First-principles data

* gallium zinc oxide (amorphous, 1 Ga per 5 Zn), O atom (bonded to 1 Ga and 3 Zn; 3.79 Å from the defect) at an O vacancy holding one H (charge +1; as H on metal; the missing O was bonded to 1 Ga and 3 Zn; nearest metals Ga at 1.8 Å, Zn at 2.1 Å, Zn at 2.6 Å, Zn at 2.8 Å and Ga at 3.2 Å): r2SCAN (remark: such values missed their lab check; a learned potential made the glass) C_Q(¹⁷O) -3.03 MHz, electric field gradient asymmetry parameter 0.78
* indium zinc oxide (amorphous, 1 In per 2 Zn), O atom (bonded to 2 In and 2 Zn; 2.92 Å from the defect) (the lower in coupling of 2 such) at an O vacancy (charge +2; the missing O was bonded to 2 In and 2 Zn; nearest metals Zn at 2.3 Å, Zn at 2.3 Å, In at 2.7 Å, In at 3.0 Å and Zn at 3.0 Å): HSE06 on r2SCAN geometries (remark: such values missed their lab check; a learned potential made the glass) C_Q(¹⁷O) -3.03 MHz
* amorphous In-Ga-Zn-O (In:Ga:Zn = 1:3:6), O atom (bonded to 1 In, 1 Ga and 2 Zn; 2.79 Å from the defect) at interstitial H (charge -1; as H on metal; nearest metals In at 1.8 Å, Zn at 1.9 Å, Zn at 2.5 Å, Zn at 3.0 Å and Zn at 3.0 Å): LAK on r2SCAN geometries (remark: such values missed their lab check; a learned potential made the glass; usually not the lowest form at this charge) C_Q(¹⁷O) 3.20 MHz
* amorphous In-Ga-Zn-O (In:Ga:Zn = 2:3:1), O atom (bonded to 2 Ga; 3.45 Å from the defect) at an O vacancy with one H 3.9 Å away (charge -1; as H on metal; the missing O was bonded to 1 In, 2 Ga and 1 Zn; the metals nearest to the vacant site are Zn at 1.5 Å, Ga at 1.8 Å, Ga at 2.1 Å, Zn at 2.6 Å and In at 3.6 Å): r2SCAN (remark: such values missed their lab check; a learned potential made the glass; metals trap two of the electrons, and in HSE06 such forms are almost never as stable as charge +1) C_Q(¹⁷O) -5.12 MHz, electric field gradient asymmetry parameter 0.87
* indium zinc oxide (amorphous, 1 In per 1 Zn), O atom (bonded to 4 Zn; 3.64 Å from the defect) at interstitial H (charge +1; as a hydroxyl; nearest metals Zn at 2.5 Å, Zn at 2.5 Å, In at 2.6 Å, Zn at 2.9 Å and Zn at 2.9 Å): HSE06 on r2SCAN geometries (remark: such values missed their lab check; a learned potential made the glass) C_Q(¹⁷O) 2.37 MHz
* indium gallium oxide (amorphous, 2 In per 1 Ga), O atom (bonded to 3 In and 1 Ga; 3.14 Å from the defect) at an O vacancy holding one H (charge +1; as H on metal; the missing O was bonded to 2 In and 2 Ga; nearest metals In at 1.9 Å, Ga at 2.0 Å, In at 2.1 Å, Ga at 2.9 Å and Ga at 3.6 Å): r2SCAN (remark: such values missed their lab check; a learned potential made the glass; includes a lasting rearrangement of the glass) C_Q(¹⁷O) 3.28 MHz, electric field gradient asymmetry parameter 0.75
* amorphous InGaZnO4 of low density (5.24 g/cm³), O atom (bonded to 3 Zn; 3.00 Å from the defect) at an O vacancy with one H 3.7 Å away (charge -1; as H on metal; the missing O was bonded to 1 In and 2 Zn; the metals nearest to the vacant site are In at 1.7 Å, Zn at 1.8 Å, Zn at 1.9 Å, Zn at 2.5 Å and Zn at 3.2 Å): r2SCAN (remark: such values missed their lab check; a learned potential made the glass; metals trap two of the electrons, and in HSE06 such forms are almost never as stable as charge +1) C_Q(¹⁷O) 3.98 MHz, electric field gradient asymmetry parameter 0.31
* amorphous Ga-Zn oxide (Ga:Zn = 1:1), O atom (bonded to 2 Ga and 1 Zn at 1.84 to 1.98 Å), defect-free, quenched sample 7: r2SCAN (remark: such values missed their lab check; a learned potential made the glass) C_Q(¹⁷O) 4.84 MHz, electric field gradient asymmetry parameter 0.83
* amorphous In-Ga-Zn-O (In:Ga:Zn = 1:2:1), O atom (bonded to 1 In, 1 Ga and 1 Zn; 3.03 Å from the defect) at an O vacancy (charge +2; the missing O was bonded to 1 In and 2 Ga; nearest metals In at 2.4 Å, Ga at 2.4 Å, Zn at 2.7 Å, Zn at 2.8 Å and Zn at 3.0 Å): HSE06 on r2SCAN geometries (remark: such values missed their lab check; a learned potential made the glass) C_Q(¹⁷O) 5.63 MHz
* amorphous Ga2O3, O atom (bonded to 3 Ga; to 4 Ga without the defect; 2.87 Å from the defect) at an O vacancy with one H 2.9 Å away (charge -1; as H on metal; the missing O was bonded to 3 Ga; the metals nearest to the vacant site are Ga at 1.3 Å, Ga at 1.6 Å, Ga at 2.6 Å, Ga at 3.5 Å and Ga at 3.5 Å): HSE06 on r2SCAN geometries (remark: such values missed their lab check; a learned potential made the glass; metals trap two of the electrons) C_Q(¹⁷O) 5.02 MHz
* indium gallium oxide (amorphous, 1 In per 2 Ga), O atom (bonded to 2 In and 1 Ga; 2.65 Å from the defect) at interstitial H (charge +1; as a hydroxyl; nearest metals Ga at 2.3 Å, Ga at 2.4 Å, In at 2.8 Å, Ga at 3.0 Å and Ga at 3.0 Å): r2SCAN (remark: such values missed their lab check; a learned potential made the glass; the sign means little, as η is near 1) C_Q(¹⁷O) 4.96 MHz, electric field gradient asymmetry parameter 0.90
* amorphous In-Ga-Zn-O (In:Ga:Zn = 1:1:2), O atom (bonded to 2 Ga and 1 Zn; 2.91 Å from the defect) at an O vacancy holding one H (charge -1; as H on metal; the missing O was bonded to 2 Ga and 1 Zn; nearest metals Ga at 1.5 Å, Ga at 1.7 Å, Zn at 2.1 Å, Zn at 3.2 Å and Zn at 3.4 Å): LAK on r2SCAN geometries (remark: such values missed their lab check; a learned potential made the glass; metals trap two of the electrons, and in HSE06 such forms are almost never as stable as charge +1) C_Q(¹⁷O) 4.86 MHz
* amorphous In-Ga-Zn-O (In:Ga:Zn = 2:1:3), O atom (bonded to 1 In, 1 Ga and 2 Zn; 2.41 Å from the defect) at an O vacancy holding one H (charge -1; as H on metal; the missing O was bonded to 2 In, 1 Ga and 1 Zn; nearest metals In at 1.8 Å, In at 2.2 Å, Ga at 2.4 Å, Zn at 2.8 Å and Zn at 3.4 Å): r2SCAN (remark: such values missed their lab check; a learned potential made the glass; it may ionize in a larger cell; metals trap two of the electrons, and in HSE06 such forms are almost never as stable as charge +1; includes a lasting rearrangement of the glass) C_Q(¹⁷O) -1.79 MHz, electric field gradient asymmetry parameter 0.42
* indium zinc oxide (amorphous, 1 In per 5 Zn), O atom (of a hydroxyl; neighbours Zn at 1.98 Å (which has 3 O), Zn at 2.01 Å (5 O), Zn at 2.08 Å (4 O); H at 0.996 Å; 1.0 Å from the defect) at interstitial H (charge -1; as a hydroxyl; nearest metals Zn at 2.4 Å, Zn at 2.4 Å, Zn at 2.4 Å, Zn at 2.6 Å and Zn at 2.7 Å): LAK on r2SCAN geometries (remark: such values missed their lab check; a learned potential made the glass; metals trap two of the electrons, and in HSE06 such forms are almost never as stable as charge +1; includes a lasting rearrangement of the glass) C_Q(¹⁷O) -4.47 MHz, electric field gradient asymmetry parameter 0.56
* amorphous In-Ga oxide (In:Ga = 3:1), O atom (bonded to 4 In; 3.21 Å from the defect) at interstitial H (charge -1; as H on metal; nearest metals In at 1.7 Å, In at 2.1 Å, In at 2.9 Å, Ga at 3.0 Å and In at 3.6 Å): HSE06 on r2SCAN geometries (remark: such values missed their lab check; a learned potential made the glass; usually not the lowest form at this charge; includes a lasting rearrangement of the glass) C_Q(¹⁷O) -2.21 MHz
* amorphous In2O3, O atom (bonded to 4 In; 2.82 Å from the defect) at interstitial H (charge -1; as a hydroxyl; nearest metals In at 2.5 Å, In at 2.6 Å, In at 2.6 Å, In at 2.7 Å and In at 3.0 Å): r2SCAN (remark: such values missed their lab check; a learned potential made the glass; it may ionize in a larger cell; metals trap two of the electrons, and in HSE06 such forms are almost never as stable as charge +1; includes a lasting rearrangement of the glass) C_Q(¹⁷O) 2.86 MHz, electric field gradient asymmetry parameter 0.40
* indium zinc oxide (amorphous, 5 In per 1 Zn), O atom (bonded to 4 In at 2.13 to 2.23 Å), defect-free, quenched sample 7: r2SCAN (remark: such values missed their lab check; a learned potential made the glass; the sign means little, as η is near 1) C_Q(¹⁷O) 2.23 MHz, electric field gradient asymmetry parameter 0.92
* amorphous In-Ga-Zn oxide (In:Ga:Zn = 10:1:1), O atom (bonded to 3 In; 1.79 Å from the defect) at interstitial H (charge +1; as a hydroxyl; nearest metals Zn at 2.5 Å, In at 2.8 Å, In at 2.9 Å, In at 3.0 Å and In at 3.0 Å): r2SCAN (remark: such values missed their lab check; a learned potential made the glass; the structure isn't a minimum in HSE06; includes a lasting rearrangement of the glass) C_Q(¹⁷O) -3.96 MHz, electric field gradient asymmetry parameter 0.67
* indium gallium oxide (amorphous, 1 In per 5 Ga), O atom (bonded to 1 In and 2 Ga; 3.55 Å from the defect) at interstitial H (charge +1; as a hydroxyl; nearest metals Ga at 2.5 Å, In at 2.6 Å, Ga at 2.6 Å, Ga at 2.7 Å and In at 2.8 Å): LAK on r2SCAN geometries (remark: such values missed their lab check; a learned potential made the glass) C_Q(¹⁷O) 4.62 MHz
* gallium zinc oxide (amorphous, 2 Ga per 1 Zn), O atom (bonded to 3 Ga; 3.13 Å from the defect) at interstitial H (charge +1; as a hydroxyl; nearest metals Ga at 2.2 Å, Ga at 2.4 Å, Ga at 2.6 Å, Ga at 3.1 Å and Zn at 3.3 Å): LAK on r2SCAN geometries (remark: such values missed their lab check; a learned potential made the glass) C_Q(¹⁷O) 4.81 MHz
* amorphous In-Ga-Zn-O (In:Ga:Zn = 1:3:2), O atom (bonded to 2 In and 2 Zn; 2.95 Å from the defect) at interstitial H (charge -1; as a hydroxyl; nearest metals Ga at 2.3 Å, Zn at 2.5 Å, Zn at 3.0 Å, In at 3.2 Å and Zn at 3.4 Å): r2SCAN (remark: such values missed their lab check; a learned potential made the glass; metals trap two of the electrons, and in HSE06 such forms are almost never as stable as charge +1) C_Q(¹⁷O) -1.68 MHz, electric field gradient asymmetry parameter 0.83
* amorphous In-Ga-Zn-O (In:Ga:Zn = 1:4:1), O atom (bonded to 1 In and 2 Ga at 1.86 to 2.18 Å), defect-free, quenched sample 8: r2SCAN (remark: such values missed their lab check; a learned potential made the glass; the sign means little, as η is near 1) C_Q(¹⁷O) 4.57 MHz, electric field gradient asymmetry parameter 0.90
* gallium zinc oxide (amorphous, 5 Ga per 1 Zn), O atom (bonded to 3 Ga at 1.86 to 1.87 Å), defect-free, quenched sample 8: r2SCAN (remark: such values missed their lab check; a learned potential made the glass) C_Q(¹⁷O) 5.18 MHz, electric field gradient asymmetry parameter 0.25
* indium zinc oxide (amorphous, 2 In per 1 Zn), O atom (bonded to 3 In and 1 Zn; 3.51 Å from the defect) at interstitial H (charge +1; as a hydroxyl; nearest metals Zn at 2.4 Å, In at 2.5 Å, Zn at 2.5 Å, In at 2.9 Å and Zn at 3.1 Å): LAK on r2SCAN geometries (remark: such values missed their lab check; a learned potential made the glass; the sign means little, as η is near 1) C_Q(¹⁷O) 2.21 MHz